DFT results

The reaction O-H* + HfCpCl3 → O-Hf(C5H5)Cl2* + HCl (HfCpCl3 = trichloro(cyclopentadienyl)hafnium) at a full inhibitor layer of aniline (bound by aniline + OH* → C6H6N* + H2O; 4.2 per nm²) on amorphous HfO2 with 6.7 OH per nm² (1.19 nm² cell, gas at 10 Pa) was studied in transition-state theory on rev-vdW-DF2//r2SCAN+rVV10 (remark: not checked against measurements; a higher saddle may lie on the way; from a constrained structure, not a true saddle; one patch of a glass that a learned potential made; the products lie above the transition state; with estimated vibrations), where its log10 of the net rate per site in s⁻¹, ignoring competing reactions (150 °C) equals -28.6, its log10 of the net rate per site in s⁻¹, ignoring competing reactions (250 °C) equals -23.7 and its log10 of the net rate per site in s⁻¹, ignoring competing reactions (350 °C) equals -20.3.